DFT results

According to HSE, NaNd2OsO6(010) (space group No. 14) (top layer O, then O and Nd, from the bulk band edges) (remark: 4f levels left out) has an electron affinity of 3.15 eV.

According to r²SCAN+U, the (112) surface of La2NiO4 (space group P42/ncm) (ending in O over half a plane of O, 2 Ni, 2 O and LaO, from the bulk band edges) has an electron affinity of 1.92 eV.

At the r²SCAN level, Rb2SiF6(111) (space group No. 225) (top layer Rb, then 3 F, from the bulk band edges) shows an electron affinity of -0.17 eV.

At the r²SCAN level, Ba2ZnTeO6(100) (space group No. 225) (top layer half a plane of Ba, then O, from the bulk band edges) shows an electron affinity of 2.73 eV.

At the r²SCAN level, the (110) surface of Gd2Ge2O7 (space group C2/m) (ending in 2 O over Gd, from the bulk band edges) shows an electron affinity of 2.44 eV.

At the HSE level, Ag2CdSnSe3S(11-2) (space group No. 8) (top layer Se, then Sn, Se and Ag, from the bulk band edges) shows an electron affinity of 4.96 eV.

At the HSE level, CuNbO3(110) (space group No. 12) (top layer O, then O and NbO, from the bulk band edges) shows an electron affinity of 4.83 eV.

According to r²SCAN, SrBi2O6(0001) (space group No. 162) (top layer half a plane of Sr, then 3 O, from the bulk band edges) has an electron affinity of 3.96 eV.

At the HSE level, Sc2AlF9(10-10) (space group No. 164) (top layer half a plane of F, then AlF, from the bulk band edges) shows an electron affinity of 3.78 eV.

According to r²SCAN+U, LiMnPO4(011) (space group No. 63) (top layer Li, then 4 O, P and 2 Mn, from the bulk band edges) has an electron affinity of 0.87 eV.

According to r²SCAN, post-perovskite CaSnO3(130) (top layer CaO, then 2 O, from the bulk band edges) has an electron affinity of 2.06 eV.

According to HSE, SrB4S7(110) (space group No. 31) (top layer S, then Sr, from the bulk band edges) has an electron affinity of 2.26 eV.

According to HSE, KInTe2(110) (space group No. 140) (top layer half a plane of K, then Te, from the bulk band edges) has an electron affinity of 2.08 eV.

At the r²SCAN+rVV10 level, ordered CdTe0.75S0.25(010) (space group No. 25) (top layer CdS, then CdTe, from the bulk band edges) shows an electron affinity of 4.53 eV.

At the r²SCAN level, BaMoO4(101) (space group No. 141) (top layer O, then Mo, O and 2 O, from the bulk band edges) shows an electron affinity of 4.64 eV.

According to r²SCAN+rVV10, HgCd2S3(010) (space group No. 9) (top layer HgCdS2, then Cd2S2, from the bulk band edges) has an electron affinity of 5.33 eV.

According to HSE, inverse spinel NiAl2O4(100) (space group No. 91) (top layer half a plane of Ni2O4, then NiAl3O4, from the bulk band edges) has an electron affinity of 1.36 eV.

According to HSE, SrMnF4(001) (space group No. 88) (top layer 2 F, then SrMn, from the bulk band edges) has an electron affinity of 2.00 eV.

At the r²SCAN+rVV10 level, ordered CdTe0.875Se0.125(110) (space group No. 216) (top layer half a plane of Cd4Te4, then Cd4Te3Se, from the bulk band edges) shows an electron affinity of 4.69 eV.

At the r²SCAN level, LiNbO3-type MgTiO3(11-20) (space group No. 161) (top layer O, then O and O, from the bulk band edges) shows an electron affinity of 3.50 eV.

At the HSE level, Sc3AlO6(10-11) (space group No. 148) (top layer half a plane of Sc, then O and ScO2, from the bulk band edges) shows an electron affinity of 1.07 eV.

At the r²SCAN level, SrGaH5(001) (space group No. 62) (top layer H (out of GaH3), then GaH2 (out of GaH3) and 2 H, from the bulk band edges) shows an electron affinity of 2.44 eV.

At the r²SCAN+rVV10 level, the (10-17) surface of As2Se2S (space group R-3m) (ending in Se over As, from the bulk band edges) shows an electron affinity of 4.65 eV.

At the HSE level, Sr3MoO6(001) (space group No. 14) (top layer O, then 2 Sr, from the bulk band edges) shows an electron affinity of 1.71 eV.

According to HSE, the (001) surface of Na4MgGe2Se6 (space group C2) (ending in half a plane of Na over Se, from the bulk band edges) has an electron affinity of 1.24 eV.

At the r²SCAN+rVV10 level, L-SbOF(102) (space group No. 62) (top layer Sb, then F, O (out of OF), half a plane of Sb and OF, from the bulk band edges) shows an electron affinity of 1.82 eV.

At the HSE level, Si(CN2)2(100) (space group No. 224) (top layer half a plane of Si, then 2 N, from the bulk band edges) shows an electron affinity of 2.72 eV.

According to r²SCAN+rVV10, C6H15NO8(101) (space group No. 4) (top layer H (out of 3 H), then HO, H, O, 2 H (out of 3 H) and N, from the bulk band edges) has an electron affinity of 1.95 eV.

Experiment gives TiO2 (rutile, P42/mnm) an electron affinity of 3.9 eV (approximate). At the HSE level, the (101) surface of rutile TiO2 (space group P42/mnm) (ending in O over Ti, from the bulk band edges) shows an electron affinity of 4.29 eV.

According to r²SCAN+rVV10, ordered Hg0.125Cd0.875Te(100) (space group No. 216) (top layer half a plane of Cd, then 4 Te, from the bulk band edges) has an electron affinity of 4.38 eV.

According to HSE, the (101) surface of Cu2CoSiS4 (space group I-42m) (ending in half a plane of Co over S, from the bulk band edges) has an electron affinity of 4.54 eV.

At the r²SCAN+rVV10 level, C20H44Li2N4(001) (space group No. 2) (top layer H, then H (out of CH2), CH (out of CH2), H (out of CH2), CH, CH (out of CH2) and 2 H, from the bulk band edges) shows an electron affinity of 0.49 eV.